zinc metagermanate (ZnGeO3) [C2/c, No. 15] was studied in DFT (r2SCAN), where its O a-axis RMS displacement at 298 K equals 0.086 Å, its u_rms(O) along b at 298 K equals 0.086 Å and its u_rms,∥c(O, 298 K) equals 0.082 Å.
Within r²SCAN+rVV10, Ca2ZnBiAs [P21/m] is found to have a Bi a-axis RMS displacement at 298 K of 0.125 Å, a u_rms(Bi) along b at 298 K of 0.098 Å, a u_rms,∥c(Bi, 298 K) of 0.129 Å, an As a-axis RMS displacement at 298 K of 0.114 Å, a u_rms(As) along b at 298 K of 0.101 Å and a u_rms,∥c(As, 298 K) of 0.120 Å.
Within DFT (r2SCAN), sodium tetrathioantimonate (Na3SbS4) [I-43m, No. 217] is found to have an average LO phonon energy of 21 meV.
AgAuS [P21/m] was studied in r²SCAN + SOC (remark: The undoped crystal's own electrons and holes change the coefficient by 10 μV/K or more up to 10¹⁸ per cm³ at 600 K and up to 10¹⁹ at 900 K, and the second set's often at heavier doping and lower temperature too. Those values, of which some even have their sign reversed, hang on the gap, and on giving electrons and holes the same relaxation time. r2SCAN usually makes a gap too narrow. HSE06 gives these bands a gap of 0.75 eV), where its Seebeck coefficient α without doping (third most conductive axis, T = 300 K) equals 163 μV/K, its Seebeck coefficient α without doping (third most conductive axis, T = 600 K) equals 153 μV/K and its Seebeck coefficient α without doping (third most conductive axis, T = 900 K) equals 135 μV/K.